Computed values

Task: estimate the r²SCAN+U result for Cs₂NpBr₅Cl (space group I4mm, tetragonal).
Answer: computed E_g^dir 2.29 eV and computed E_g (with SOC) 2.13 eV

Task: estimate the HSE06 result for MgSnF₄ (space group C2, monoclinic).
Answer: computed E_g^dir 4.49 eV, computed E_g (with SOC) 4.42 eV and computed minimum direct band gap with spin-orbit coupling 4.46 eV

Task: estimate the r²SCAN+rVV10 result for C₁₀H₂₄N₂O₄ (space group C2/m, monoclinic).
Answer: computed E_g^dir 4.14 eV

Q: What does HSE06 give for C14H15N5O4 (space group P-1)?
A: The computed E_g^dir is 1.95 eV and the computed E_g (with SOC) is 1.95 eV.

Q: What does r2SCAN give for Hg₃O(AsO₄) (space group P2₁/c, monoclinic)?
A: The computed E_g^dir is 1.95 eV and the computed E_g (with SOC) is 1.88 eV.

Task: estimate the HSE06 result for ScNb₃S₆ (space group P6₃22, hexagonal).
Answer: computed E_g^dir 1.18 eV and computed E_g (with SOC) 0.72 eV

Q: What does HSE06 give for Rb₃La₂PuS₆ (space group C2/m, monoclinic)?
A: The computed E_g^dir is 2.87 eV.

Task: estimate the r2SCAN result for Cs₂RbSiF₇ (space group Cmmm, orthorhombic).
Answer: computed E_g^dir 6.60 eV

Q: What does HSE06 give for K2CaP2O7 (space group P21/c)?
A: The computed E_g^dir is 6.79 eV and the computed E_g (with SOC) is 6.79 eV.

Q: What does HSE06 give for C₁₄H₁₂Cl₂OS (space group P1, triclinic)?
A: The computed E_g^dir is 4.55 eV and the computed E_g (with SOC) is 4.52 eV.

Q: What does HSE06 give for SrAgP₂O₇ (space group P2₁/c, monoclinic)?
A: The computed E_g^dir is 2.40 eV.

Task: estimate the HSE06 result for RbInSnAs2 (space group C2/m).
Answer: computed E_g^dir 0.62 eV, computed E_g (with SOC) 0.44 eV and computed minimum direct band gap with spin-orbit coupling 0.61 eV

Q: What does HSE06 give for YbI2 (space group P-3m1)?
A: The computed E_g^dir is 3.12 eV, the computed E_g (with SOC) is 2.44 eV and the computed minimum direct band gap with spin-orbit coupling is 2.50 eV.

Task: estimate the HSE06 result for BiNiNpO₆ (space group P3̄1c, trigonal).
Answer: computed E_g^dir 1.83 eV

Q: What does HSE06 give for CaSF (space group I4/mmm, tetragonal)?
A: The computed E_g^dir is 3.14 eV and the computed E_g (with SOC) is 3.11 eV.

Q: What does HSE06 give for Ca₂MgO₂Br₂ (space group I4/mmm, tetragonal)?
A: The computed E_g^dir is 5.82 eV and the computed E_g (with SOC) is 5.53 eV.

Task: estimate the HSE06 result for Cs₃HgMn₂Cl₉ (space group R3̄m, rhombohedral).
Answer: computed E_g^dir 3.80 eV and computed E_g (with SOC) 3.78 eV

Q: What does r²SCAN+rVV10 give for TmMgInBr₆ (space group P3̄1c, trigonal) (remark: 4f levels left out)?
A: The computed E_g^dir is 3.38 eV.

Q: What does HSE06 give for cubic KMgCl₃?
A: The computed E_g^dir is 6.28 eV and the computed E_g (with SOC) is 5.81 eV.

Task: estimate the HSE06 result for NH4Sb(PO4)F·H2O (space group P-1).
Answer: computed E_g^dir 5.64 eV, computed E_g (with SOC) 5.41 eV and computed minimum direct band gap with spin-orbit coupling 5.59 eV

Task: estimate the HSE06 result for KCoRhF6 (space group P312).
Answer: computed E_g^dir 4.25 eV

Q: What does HSE06 give for SrAs₂O₆ (space group C2/c, monoclinic)?
A: The computed E_g^dir is 4.86 eV and the computed E_g (with SOC) is 4.86 eV.

Q: What does HSE06 give for Fe₂Ti₃Sn(PO₄)₆ (space group P1, triclinic)?
A: The computed E_g^dir is 1.41 eV and the computed E_g (with SOC) is 1.41 eV.

Q: What does r²SCAN+rVV10 give for Cs₂LiInAs₂ (space group Ibam, orthorhombic)?
A: The computed E_g^dir is 1.38 eV.